formula, symmetry, method, remark, ΔE_f [eV/atom]
ordered InAs0.25Sb0.75, "P-4m2, #115", revPBE, doubtful: it includes the strain energy of another functional's geometry, -0.17